| Compound | Symmetry | Theory | d$_{min}$(Mn–first shell) [Å] | Distance from manganese to the furthest atom in its first coordination sphere [Å] |
|---|---|---|---|---|
| Mn2CoGe | F-43m | r²SCAN | 2.577 | 2.577 |